| Crystal | Space group | System | Method | Remark | Result |
|---|---|---|---|---|---|
| Sc5Al2N7 | R-3m, no. 166 | +1% (0001) biaxial strain | PET-OMat-S (machine-learned potential) | - | energy relative to the unstrained cell 3.171 meV/atom; mean in-plane stress, positive in tension 4.708 GPa |
| Ga3AlN4 | P-43m, no. 215 | +1.6% (001) biaxial strain | RPBE | - | energy relative to the unstrained cell 4.242 meV/atom; mean in-plane stress, positive in tension 3.682 GPa |
| Fe5Ni3 | C222, no. 21 | -1% (001) biaxial strain | EAM (force field) | doubtful: it relaxed to a cell whose proportions differ from the given one's by over 8% | energy relative to the unstrained cell 4.150 meV/atom; mean in-plane stress, positive in tension -6.277 GPa |
| Ge5SiN8 | R-3m, no. 166 | -0.8% (0001) biaxial strain | PBEsol | - | energy relative to the unstrained cell 2.511 meV/atom; mean in-plane stress, positive in tension -5.210 GPa |
| Al3P2As | P3m1, no. 156 | +2.4% (0001) biaxial strain | GFN1-xTB (tight binding) | - | energy relative to the unstrained cell 10.46 meV/atom; mean in-plane stress, positive in tension 3.116 GPa |
| In4AlPAs4 | Cm, no. 8 | -1% (010) biaxial strain | PBEsol | - | energy relative to the unstrained cell 1.991 meV/atom; mean in-plane stress, positive in tension -1.192 GPa |
| InGa2P3 | P3m1 | -3.6% biaxial strain in the (11-20) plane, other dimensions held | PET-OMAD-S (machine-learned potential) | - | energy relative to the unstrained cell 33.53 meV/atom; mean in-plane stress, positive in tension -7.354 GPa |
| In2GaSe4 | - | free-standing 2D crystal, strained +3% along both in-plane axes | SevenNet-l3i5 (machine-learned potential) | - | energy relative to the unstrained cell 9.330 meV/atom; mean in-plane stress, positive in tension 2.259 N/m |
| Cd7ZnS8 | P3m1, no. 156 | +1.6% (11-20) biaxial strain, out-of-plane dimension fixed | PBEsol | doubtful | energy relative to the unstrained cell 4.766 meV/atom |
| BaCaTi2O6 | P4/mmm, no. 123 | sheared by +3.6% between the [110] and [001] axes | CHGNet 0.3.0 (machine-learned potential) | - | energy relative to the unstrained cell 3.241 meV/atom; shear stress 2.463 GPa |
| Ge3Si3N8 | Pm, no. 6 | -2% [001] uniaxial strain | PET-OMAD-S+D3(BJ) (machine-learned potential) | - | energy relative to the unstrained cell 3.113 meV/atom; uniaxial stress, positive in tension -4.386 GPa |
| BaCaTiO4 | I4mm | +1.6% biaxial strain in the (100) plane, other dimensions held | rigid-ion Morse (force field) | - | energy relative to the unstrained cell 4.763 meV/atom; mean in-plane stress, positive in tension 3.085 GPa |
| InGa3As2Sb2 | Cmm2, no. 35 | -1% (001) biaxial strain | PBE+D3 | - | energy relative to the unstrained cell 1.602 meV/atom; mean in-plane stress, positive in tension -0.833 GPa |
| rock-salt FeO | - | +1% (001) biaxial strain | PET-OMat-S (machine-learned potential) | - | energy relative to the unstrained cell -1.624 meV/atom; mean in-plane stress, positive in tension -2.231 GPa |
| PbCdS2 | Cm, no. 8 | -2.25% [001] uniaxial strain | PET-OMat-S (machine-learned potential) | - | energy relative to the unstrained cell 2.180 meV/atom; uniaxial stress, positive in tension -1.320 GPa |
| ZrTa3Si2 | Pmc21, no. 26 | +3% (001) biaxial strain, out-of-plane dimension fixed | PET-MAD-S 1.6 (machine-learned potential) | - | energy relative to the unstrained cell 33.97 meV/atom; mean in-plane stress, positive in tension 10.32 GPa |
| CdMnPI | Cm, no. 8 | -2% (001) biaxial strain | PBEsol | doubtful | energy relative to the unstrained cell 3.283 meV/atom |
| MgZnO2 | R-3m | -3% uniaxial strain along [0001] | PET-OMAD-S (machine-learned potential) | - | energy relative to the unstrained cell 7.452 meV/atom; uniaxial stress, positive in tension -8.105 GPa |
| Sc2AlN3 | P-3m1 | +3% uniaxial strain along [1-100], other dimensions held | PBEsol | - | energy relative to the unstrained cell 11.94 meV/atom; uniaxial stress, positive in tension 12.39 GPa |
| tetragonal scheelite BiVO4 | - | +1.5% [110] uniaxial strain | SevenNet-l3i5 (machine-learned potential) | - | energy relative to the unstrained cell 1.164 meV/atom; uniaxial stress, positive in tension 1.885 GPa |
| wurtzite HgTe | - | +1.5% (11-20) biaxial strain | LDA | - | energy relative to the unstrained cell 3.069 meV/atom; mean in-plane stress, positive in tension 1.011 GPa |
| α-GaPO4 | - | +2.4% (0001) biaxial strain | LDA | - | energy relative to the unstrained cell 2.261 meV/atom; mean in-plane stress, positive in tension 1.574 GPa |
| MoReS2Se2 | - | free-standing 2D crystal, strained +1.6% along both in-plane axes | PET-OMat-S (machine-learned potential) | - | energy relative to the unstrained cell 4.893 meV/atom; mean in-plane stress, positive in tension 1.554 N/m |
| BaSrZrSnO6 | F-43m, no. 216 | +1.6% (001) biaxial strain, out-of-plane dimension fixed | PBEsol | - | energy relative to the unstrained cell 7.968 meV/atom; mean in-plane stress, positive in tension 5.745 GPa |
| CuIn5O8 | F-43m, no. 216 | +1.5% [001] uniaxial strain | MACE-MPA-0 (machine-learned potential) | - | energy relative to the unstrained cell 0.867 meV/atom; uniaxial stress, positive in tension 1.349 GPa |
| InAlN2 | P3m1, no. 156 | +1% (11-20) biaxial strain | PBE | - | energy relative to the unstrained cell 2.504 meV/atom; mean in-plane stress, positive in tension 2.978 GPa |
| Ga7AlP3As5 | Cm | +3% uniaxial strain along [001], other dimensions held | GFN1-xTB (tight binding) | - | energy relative to the unstrained cell 6.831 meV/atom; uniaxial stress, positive in tension 3.077 GPa |
| Cs4GaVAs4 | I222, no. 23 | -3.6% (010) biaxial strain, out-of-plane dimension fixed | PET-OMat-S (machine-learned potential) | - | energy relative to the unstrained cell 14.34 meV/atom; mean in-plane stress, positive in tension -1.877 GPa |
| SnGeSi2O8 | Cmm2 | +3.6% uniaxial strain along [100] | MACE-MPA-0+D3(BJ) (machine-learned potential) | - | energy relative to the unstrained cell 15.33 meV/atom; uniaxial stress, positive in tension 13.99 GPa |
| TiSiO4 | C2, no. 5 | +2% (001) biaxial strain | CHGNet 0.3.0 (machine-learned potential) | - | energy relative to the unstrained cell 6.255 meV/atom; mean in-plane stress, positive in tension 2.518 GPa |
| Ba2TiSnO6 | Pmm2 | +1% biaxial strain in the (010) plane | PBEsol | - | energy relative to the unstrained cell 1.991 meV/atom; mean in-plane stress, positive in tension 2.558 GPa |
| Al2PAs | R3m, no. 160 | -1% (0001) biaxial strain | r2SCAN+D3(BJ) | - | energy relative to the unstrained cell 2.657 meV/atom; mean in-plane stress, positive in tension -1.963 GPa |